Computed values

Crystal  Case  Method  d_min(In_ads-S_surf) [angstrom]
InMe3 adsorbed on a free monolayer of WS2  coverage 0.72 × 10¹⁴ cm⁻², molecular state  r2SCAN+rVV10  3.08